DFT results

Al₂LaGe₂ [No. 164] by r²SCAN → absorption of a small sphere in water (400 to 700 nm) 10 μm²/μm³, absorption of a small sphere in water (700 to 1350 nm) 8.1 μm²/μm³
Mg₅Sc₂Li [No. 139] by r²SCAN → absorption of a small sphere in water (400 to 700 nm) 16 μm²/μm³, absorption of a small sphere in water (700 to 1350 nm) 6.2 μm²/μm³
Sc2Zr2BiAs [I4mm] by r²SCAN → absorption of a small sphere in water (400 to 700 nm) 17 μm²/μm³, absorption of a small sphere in water (700 to 1350 nm) 6.6 μm²/μm³
CuPtMgSc [No. 216] by r²SCAN → absorption of a small sphere in water (400 to 700 nm) 29 μm²/μm³, absorption of a small sphere in water (700 to 1350 nm) 3.8 μm²/μm³
AlCu₂Mg [No. 194] by r²SCAN → absorption of a small sphere in water (400 to 700 nm) 17 μm²/μm³, absorption of a small sphere in water (700 to 1350 nm) 5.1 μm²/μm³
Sc3IrZn3Ge2 [P-62m] by r²SCAN → absorption of a small sphere in water (400 to 700 nm) 13 μm²/μm³, absorption of a small sphere in water (700 to 1350 nm) 5.5 μm²/μm³
Mg2Ga [Cmcm] by r²SCAN → absorption of a small sphere in water (400 to 700 nm) 5.6 μm²/μm³, absorption of a small sphere in water (700 to 1350 nm) 1.8 μm²/μm³
ZnCa₂Ge₂ [No. 12] by r²SCAN → absorption of a small sphere in water (400 to 700 nm) 9.0 μm²/μm³, absorption of a small sphere in water (700 to 1350 nm) 3.4 μm²/μm³
Ca4YTe5 [I4/mmm] by r2SCAN+rVV10 → absorption of a small sphere in water (400 to 700 nm) 1.6 μm²/μm³, absorption of a small sphere in water (700 to 1350 nm) 7.6 μm²/μm³
Fe3Ni2Pd [Cmmm] by r²SCAN → absorption of a small sphere in water (400 to 700 nm) 13 μm²/μm³, absorption of a small sphere in water (700 to 1350 nm) 5.5 μm²/μm³
K3Na4Hg4 [Immm] by r²SCAN → absorption of a small sphere in water (400 to 700 nm) 98 μm²/μm³, absorption of a small sphere in water (700 to 1350 nm) 6.3 μm²/μm³
Cu2Si [I41/amd] by r²SCAN → absorption of a small sphere in water (400 to 700 nm) 17 μm²/μm³, absorption of a small sphere in water (700 to 1350 nm) 3.0 μm²/μm³